Calculated properties

GGA-PBEsol gives Nb6AlSn [No. 200] a theoretical electronic band gap of 0.00 eV.
LDA gives a (0 1 0)-oriented surface of Ga3PAs2 [No. 44] (t_film = 18.0 Å) a valence band maximum below the vacuum level of 5.16 eV.
GGA-PBE gives the point defect Nb_Ti in TiTaMo4 [No. 38] (1/6 substitution) a length of lattice vector a of 4.490 Å, a unit-cell parameter b of 3.194 Å, a lattice constant c of 13.56 Å, a mean distance between the dopant and its 14 nearest neighbours of 2.953 Å and a relative change in volume per atom of 0.328 %.
PBE+D3(BJ) predicts that Sn9Se16Cl2 [R3m] (far pair) (remark: doubtful) has a pairwise interaction energy ΔE_int (positive = repulsive) of -0.037 eV.